First-principles data

Cs2Rb2CdP2 in No. 166 by SCAN → electron effective mass 0.30 m0
ZnCdSn2O6 in R3 by TASK → electron effective mass 0.24 m0
Ca2MgCrO6 in No. 87 by HSE06 hybrid DFT → electron effective mass 1.13 m0
Ca2TlIO6 in No. 146 by r2SCAN+D3(BJ) (remark: doubtful) → electron effective mass 1.02 m0
SrGa2S4 in No. 97 by optB88-vdW → electron effective mass 0.42 m0
GaAlSb2 in No. 25 by r2SCAN meta-GGA (remark: doubtful) → electron effective mass 0.15 m0
MgBeSi2As4 in I-4 by r2SCAN+rVV10+SOC → electron effective mass 0.38 m0
Na3Li2I5 in Imm2 by DFT (PBEsol) → electron effective mass 0.29 m0
TiPdGe in F-43m by TASK → electron effective mass 1.17 m0
Ga3Al2PAs4 in No. 160 by WC → electron effective mass 0.09 m0
Cs6H4IBr in C2/m by MS-B86bl → electron effective mass 0.54 m0
BaGa2PbO6 in No. 148 by r2SCAN meta-GGA → electron effective mass 0.40 m0
Ga3AlNP3 in No. 25 by DFT-LDA → electron effective mass 0.16 m0
MgTeO4 in No. 82 by revTPSS → electron effective mass 0.80 m0
KCoS2 in No. 160 by r2SCAN meta-GGA → electron effective mass 0.56 m0
Li2CuAsS4 in No. 121 by HISS → electron effective mass 0.50 m0
FrAgCu2Te2 in No. 12 by TASK → electron effective mass 0.46 m0
CsTaOCl4 in No. 5 by DFT (PBEsol) (remark: doubtful) → electron effective mass 1.73 m0
BeHg2TeSe2 in No. 36 by optPBE-vdW (remark: doubtful: the gap is so narrow that the bands may be inverted) → electron effective mass 0.04 m0
ZnIn2SSe3 in No. 1 by DFT (PBEsol) → electron effective mass 0.12 m0
K2H2S in I4/mmm by DFT (PBEsol) → electron effective mass 0.55 m0
YScV2O8 in No. 119 by GAM → electron effective mass 1.18 m0
CdAt2 in No. 166 by rVV10 → electron effective mass 0.10 m0
InGa2BAs4 in No. 6 by HISS → electron effective mass 0.11 m0